Computed values

With r2SCAN0, we obtain for LiBeF<sub>3</sub> (I4<sub>1</sub>/a, no. 88) a heat of formation of -3.40 eV atom⁻¹. Experiment gives LiBeF3 (phase not stated) a formation enthalpy of -1632.6 kJ/mol, or -3.3842 eV/atom.
With r2SCAN, we obtain for MoN (P-6m2) a heat of formation of -0.43 eV atom⁻¹. When MoN (phase not stated) is measured, the formation enthalpy is -17 kcal/mol.
Calculations on Mn<sub>4</sub>As<sub>2</sub>S (I-4m2, no. 119) with r2SCAN yield a heat of formation of -0.60 eV atom⁻¹.
Calculations on KCr<sub>3</sub>V<sub>2</sub>S<sub>8</sub> (C2/m, no. 12) with r2SCAN yield a heat of formation of -1.20 eV atom⁻¹.